DFT-r2SCAN run on non-crystalline In–Ga–Zn oxide with [In]:[Ga]:[Zn] = 3:2:1, O atom (bonded to 4 In; 2.82 Å from the defect) at an O vacancy with two H 2.1 and 4.1 Å away (charge +2; as one H on metal and a hydroxyl; the missing O was bonded to 1 In and 2 Ga; the metals nearest to the vacant site are Ga at 2.4 Å, In at 2.5 Å, Ga at 2.6 Å, In at 3.2 Å and In at 3.3 Å) (remark: such values missed their lab check; a learned potential made the glass) finished: C_Q(¹⁷O) = 3.12 MHz, asymmetry η_Q of the quadrupole coupling tensor = 0.56
B3LYP-D4/C-PCM run on first transition state for oxidising the In-As bond of the cluster In(OH)₂(H₂O)-AsH₂ (modelling InAs) with H₂O₂ in water, 4 further explicit waters, etchant at 1 mol/L, multistep oxidation; at this point: As-O forms, O-O breaks and 2 H transfers finished: In–As distance to the leaving group = 2.592 Å, imaginary frequency magnitude = 553 1/cm
DFT-PBEsol run on hexagonal ruthenium (P6₃/mmc), W impurity on the (0001) surface, non-reconstructed (011̄9) stepped surface, terraces of average width 10.5 Å bounded alternately by A and B steps, for the densely packed B step with triangular microfacets, W line density 1/(8.1 Å) along the step, atomic W adsorbed on the terrace in the fcc position finished: vertical distance above the unrelaxed terrace plane = 1.68 Å, closest W-Ru contact = 2.33 Å
DFT-HSE06 run on C-type yttria, aluminum substitutional on yttrium paired with a germanium substitutional on yttrium, most stable configuration of each charge state (remark: not checked against measurements) finished: lowest principal elastic dipole moment at charge +1 and E_F = E_v (positive sign: defect expands the lattice) = -28.2 eV, intermediate principal value of the elastic dipole tensor (positive = expansive) for charge state +1, Fermi level at the VBM = -22.8 eV, highest principal component of the elastic dipole tensor, P_max (charge state +1, Fermi level at the valence band maximum, positive for expansion of the host) = -13.1 eV
DFT-PBEsol run on P atom replacing Mo at the coincident-lattice interface between tetragonal MoSi₂(110) and the (0001) face of Ru, solute coverage 1 atom per 1.24 nm², 7:19 coincidence cell, 4.2° rotation, Ru strained 1.6% and 1.3% (remark: not checked against measurements; an idealized interface, with no sites tried inside the Ru) finished: solute segregation energy to the energetically preferred site from a substitutional site in bulk MoSi₂ (negative if bound) = -3.32 eV
PBEsol on rescaled r2SCAN geometries run on Ti2AlC (P63/mmc), F trapped at a vacancy of Al (remark: not checked against measurements) finished: log10 of the vacancy concentration per host atom required to trap 50% of the F at 100 °C = -23.0, log10 of the vacancy concentration per host atom required to trap 50% of the F at 400 °C = -12.9, log10 of the vacancy concentration per host atom required to trap 50% of the F at 800 °C = -8.2
r2SCAN on r2SCAN+rVV10 geometries run on aminated (001) surface of monoclinic HfO₂ with 3.8 bridging NH₂ and 3.8 bridging OH groups per nm², C atom (in C5HF6O2; bonded to O and 2 C; one of 2 alike) of reacted hexafluoroacetylacetone (enol) (split into C5HF6O2 (on Hf) and H (on O)), 0.95 nm⁻² coverage (remark: the surface is metastable, as it has a lower form; other products may be lower) finished: Bader charge on C in the ground state = 0.91 e, initial-state C 1s CLS range over like atoms (max − min) = 0.11 eV
B3LYP-D4/C-PCM run on the intermediate in the aqueous cleavage of the Si-C bond of Si(OH)3-CH2F (a cluster model of a low-k film, as made or after a plasma) by F⁻, 3 further explicit waters, etchant at 1 mol/L, associative path; at this point: adduct finished: Si–C distance to the leaving group = 1.908 Å, silicon–fluorine distance in the new bond = 1.782 Å, angle between the newly formed bond and the leaving-group bond = 85 degrees
RPBE//r2SCAN+rVV10 run on α-cristobalite SiO2(101) with 4.9 single silanols per nm², reaction Zr-O-H* + InMe3 → Zr-O-InMe2* + CH4 (next cycle's ligand exchange; following O-H* + ZrCl4 → O-ZrCl3* + HCl and then O-ZrCl3* + H2O → O-ZrCl2(OH)* + HCl and then O-ZrCl2(OH)* + H2O → O-ZrCl(OH)2* + HCl and then O-ZrCl(OH)2* + H2O → O-Zr(OH)3* + HCl; the grafted Zr is bonded to one O and one OH of the surface), 1.63 nm² cell (remark: not checked against measurements) finished: reactant E_ad (negative for exothermic adsorption) = 0.17 eV
harmonic transition-state theory on rev-vdW-DF2 run on CH₃CH₂OH(ads) → CH₃CH₂O(ads) + H(ads) on Ir(111) at a CH₂CHCH₂ precoverage of 2.9 nm⁻², slab cell with a surface area of 1.03 nm² (remark: this method missed its lab check on clean surfaces' barriers) finished: log10 of the forward rate constant in s⁻¹ at 200 °C = 6.7, log10 of the forward rate constant in s⁻¹ at 300 °C = 7.5, log10 of the forward rate constant in s⁻¹ at 400 °C = 8.1
DD-r2SCAN run on monoclinic ZrO2 (P21/c), N on O's site next to Ta on Zr's site, in its lowest form at each charge (remark: the supercell may bias an open shell's anisotropy; not checked against measurements) finished: lowest principal elastic dipole moment at charge -1 and E_F = E_v (positive sign: defect expands the lattice) = -4.3 eV, intermediate principal value of the elastic dipole tensor (positive = expansive) for charge state -1, Fermi level at the VBM = -0.8 eV, highest principal component of the elastic dipole tensor, P_max (charge state -1, Fermi level at the valence band maximum, positive for expansion of the host) = 4.4 eV
HISS run on 4H-silicon carbide, carbon antisite on the silicon site paired with a magnesium substitutional on silicon, both on k sites of Si, spin moment 1 μB in charge state -1 and 0 μB in charge state -2 (remark: from an extrapolated curve; such barriers missed their lab check, and real ones can be far lower) finished: classical thermal barrier for hole capture from the 1D configuration-coordinate model, starting charge state -2 = 1.36 eV
RPBE//rev-vdW-DF2 run on HCHO(ads) → CH₂(ads) + O(ads) on Mo(110) at a C₆H₆ precoverage of 1.7 nm⁻², slab cell with a surface area of 1.75 nm² (remark: any barrier to entering the layer is left out) finished: apparent activation barrier, referenced to the gas-phase reactant = -0.90 eV
DFT-r2SCAN run on amorphous In-Ga mixed oxide with a molar In-to-Ga ratio of 1:2, O atom (bonded to 3 Ga; 3.32 Å from the defect) at an O vacancy (charge 0; the missing O was bonded to 1 In and 3 Ga; nearest metals Ga at 1.6 Å, Ga at 1.7 Å, Ga at 2.3 Å, In at 2.7 Å and Ga at 3.2 Å) (remark: such values missed their lab check; a learned potential made the glass) finished: C_Q(¹⁷O) = 6.33 MHz, asymmetry η_Q of the quadrupole coupling tensor = 0.30
binary-encounter-Bethe (BEB) theory on Hartree-Fock orbitals with an ωB97M-V threshold run on gaseous SO2F2, name: sulfuryl fluoride (remark: this method missed its lab check) finished: maximum total EI cross section = 6.19 Å²
ωB97M-V//ωB97X-D3(BJ) run on gas-phase dissociation GeH3(hmds)⁺ → GeH2(hmds) + H⁺, hmds: bis(trimethylsilyl)amido (remark: not checked against measurements) finished: ΔE_diss(0 K) = 8.83 eV
DFT-r2SCAN run on tetragonal TiTaN₂ (I4₁/amd), manganese interstitial, chemically ordered alloy (remark: not checked against measurements) finished: dissolution energy of Mn, referenced to bulk Mn = 5.81 eV
HISS + transition-state theory with a kT/h prefactor run on an O vacancy near the interface of amorphous ZrO2 on amorphous Al2O3, 0.1 Å into the amorphous Al2O3 from interface 1, total charge +2, reaction: H in the O vacancy + H on a nearby anion → the vacancy + H2 (remark: one path at one site in one model; may include a change elsewhere in the stack; not checked against measurements) finished: log₁₀ of the forward reaction rate (s⁻¹) including zero-point energy at 125 °C = 8.7, log₁₀ of the forward reaction rate (s⁻¹) including zero-point energy at 400 °C = 10.6
r2SCAN+rVV10 run on OH-terminated amorphous InGaZnO₄ (6.9 OH nm⁻²), band of the Ga-O stretch of OH bonded to Ga (the lower in wavenumber of 2 such; one mode per cell) at the reacting site after the step O-H* + O-AlMe2* → (O)2AlMe* + CH4 (earlier: AlMe3 monomer binds at O-H and loses Me as CH4), 1.2 nm² per periodic cell (remark: one small patch, and a learned potential made the glass; noisy force constants; the product may have lower forms) finished: Cartesian interatomic force constant along the bond = 16.8 eV/Å²
ωB97X-D3(BJ) run on gaseous MgCp(vinyl), name: (cyclopentadienyl)(vinyl)magnesium finished: minimum center–ligand bond length r(Mg–C) = 2.066 Å, max. central atom-ligand distance d(Mg-C) = 2.316 Å, ∠C–Mg–Cp = 178 degrees
RPBE run on single gold atom on the (100) face of tungsten (remark: the same calculation in r2SCAN+rVV10 missed its lab check on barriers) finished: ΔE_hop, easy direction = 0.250 eV, activation energy for surface diffusion by hopping, second-lowest-barrier direction = 0.385 eV
PW6B95-D3(BJ)//ωB97X-D3(BJ) run on gas-phase ligand exchange between SiHCl₃ and SnCl₄ to form SiCl₄ and SnHCl₃ (remark: not checked against measurements) finished: enthalpy of activation at 298 K (singlet pathway, from separated reactants) = 137.0 kJ mol⁻¹
DFT-r2SCAN run on amorphous Ga-Zn mixed oxide with a molar Ga-to-Zn ratio of 1:5, Zn atom (bonded to 4 O; 3.93 Å from the defect) at an O vacancy holding one H (charge +1; as H on metal; the missing O was bonded to 1 Ga and 2 Zn; nearest metals Zn at 1.7 Å, Zn at 1.9 Å, Ga at 2.4 Å, Zn at 2.8 Å and Zn at 2.8 Å) (remark: not checked against measurements; a learned potential made the glass; without the cell's charged background, about 0.2 eV higher per unit of positive charge; with the core hole its sign may differ) finished: initial-state chemical shift of the Zn 1s binding energy from its mean in the defect-free film = 0.05 eV, initial-state ΔBE(Zn 1s) vs. the same atom without the defect = 0.01 eV
optB88-vdW//rev-vdW-DF2 run on the reaction Ni(EtCp)2* → Ni(cyclo[C(CHCH3)CHCHCHCH])(EtCp)* + H* on Ni/Si-terminated NiSi(111) precovered with 3.9 CH3 per nm², 1.54 nm² cell (remark: the same calculation in rev-vdW-DF2 missed its lab check on clean surfaces' barriers; any barrier to entering the layer is left out) finished: apparent activation barrier, referenced to the gas-phase reactant = -0.76 eV
HSE06 on r2SCAN geometries run on amorphous Ga-Zn oxide (Ga:Zn = 2:1), Ga atom (bonded to 4 O; 3.09 Å from the defect) at an O vacancy holding one H (charge -1; as H on metal; the missing O was bonded to 3 Ga; nearest metals Ga at 1.7 Å, Ga at 1.8 Å, Ga at 2.2 Å, Zn at 2.9 Å and Ga at 3.1 Å) (remark: such values missed their lab check; a learned potential made the glass; metals trap two of the electrons) finished: ⁷¹Ga quadrupole coupling constant (C_Q) = -8.9 MHz
r2SCAN ΔSCF on HSE06 geometries run on SiO₂/Al₀.₂₅Ga₀.₇₅N (polar faces), N atom (bonded to 1 Si at 1.80 Å and 3 Ga at 2.00 to 2.02 Å; 3.3 Å from the defect's centre; 0.5 Å into the Al0.25Ga0.75N from the interface at the N face (000-1) of Al0.25Ga0.75N) at an N dangling bond (backed by two Al and one Ga) with O in place of the N (charge 0; 1.0 Å into the Al0.25Ga0.75N from the interface at the N face (000-1) of Al0.25Ga0.75N) in a stack (remark: atoms' shifts narrowly missed their lab check; one small model of the interface) finished: N 1s binding energy shift with respect to the same atom without the defect = 0.13 eV
ωB97M-V//ωB97X-D3(BJ) run on gas-phase reaction MoCl₂F₂ + HF → MoClF₃ + HCl (remark: this method missed its lab check on activation energies) finished: enthalpy of activation at 298 K (triplet pathway, from separated reactants) = 34.6 kJ mol⁻¹
rev-vdW-DF2 run on overall deposition reaction Rh(CH₂CHCH₂)₃(g) + 17/2 O₃(g) → Rh(s) + 9 CO₂(g) + 15/2 H₂O(g) (remark: this method missed its lab check, putting depositions too far uphill) finished: reaction energy without zero-point or thermal corrections = -65.59 eV, reaction free energy ΔG(T = 200 °C, p_i = 1 bar for each gas) = -69.79 eV, reaction free energy ΔG(T = 300 °C, p_i = 1 bar for each gas) = -70.75 eV, reaction free energy ΔG(T = 400 °C, p_i = 1 bar for each gas) = -71.69 eV
r2SCAN on HSE06 geometries run on rutile TiO2 (P42/mnm), Ru on Ti's site, charge +2, spin 1, about C2 symmetry, nucleus: Ru with 6 O at 1.80 to 2.07 Å, part of the defect and with the most spin (remark: transition-metal guests' couplings missed their lab check; the orbital term is left out, and may be large) finished: ¹⁰¹Ru isotropic hyperfine constant = 65.0 MHz, dipolar hyperfine coupling T of ruthenium-101 (A∥ = a_iso + 2T) = -13.4 MHz
DFT-HSE06 run on tetragonal ordered In₀.₅Al₀.₅P (P4̄m2), rhenium substitutional on indium finished: closest rhenium–phosphorus distance, charge state -1 = 2.32 Å, rhenium displacement from the lattice site in the -1 charge state = 0.02 Å
transition-state theory on r2SCAN+rVV10 run on amorphous phase of TeO₂, reaction Te-O + NH3 → Te-NH2 + H-O of one molecule with one Te-O bond, single typical site: bond length 1.99 Å, Te under attack with 4 O neighbors, departing O with 2 Te neighbors and a bond angle of 123° (remark: not checked against measurements; a learned potential made the glass; other bonds change too; may be several orders of magnitude too high; includes the molecule's move from another atom, where it may react more easily; the attacked bond doesn't fully break; no tunnelling or back reaction) finished: log₁₀ of the elementary-step rate constant in s⁻¹ once the molecule has reached the bond, at 25 °C = -11.9
rev-vdW-DF2 run on SiF₄ adsorption on the Ru/Si-terminated CsCl-type RuSi(110) surface bearing 12.3 F per nm², slab cell with a surface area of 0.97 nm² (remark: the surface itself rearranges; the layer rearranges into a lower form than its reference; an adsorbed state may be short-lived; the layer has a lower arrangement that the search missed; may include a further rebuilding of the surface) finished: adsorbate net charge from Bader charge analysis = 0.00 e, change in surface work function after adsorption = -0.23 eV, highest unscaled harmonic adsorbate frequency ω_max = 1004 1/cm